Formula & System & Theory & Remark & Mean adsorption energy per O atom, O taken from gaseous H$_{2}$O minus H$_{2}$, negative if exothermic [eV] \\
\hline
a layer of atomic O on the Si-terminated C49-TiSi2(021) surface & axes a < c < b, 9.8 O atoms/nm² & r2SCAN+rVV10 on rescaled rev-vdW-DF2 geometries & the same calculation in rev-vdW-DF2 missed its lab check on pure metals; the real surface would probably be partly covered by its own adatoms; the layer reconstructs the surface, and other reconstructions may be lower & -1.38 \\
layer of O adatoms on Si-terminated NbSi$_{2}$(10$\bar{1}$2) & 9.8 × 10¹⁴ O atoms/cm² & r2SCAN+rVV10 on rescaled rev-vdW-DF2 geometries & the same calculation in rev-vdW-DF2 missed its lab check on pure metals; the layer reconstructs the surface, and other reconstructions may be lower; metastable, as a structure with one of the layer's atoms under the surface lies lower & -1.49 \\
layer of atomic O on the Mo/Si-terminated tetragonal MoSi2(110) surface & 9.3 × 10¹⁴ O atoms/cm² & BEEF-vdW on rescaled rev-vdW-DF2 geometries & the same calculation in rev-vdW-DF2 missed its lab check on pure metals & -0.66 \\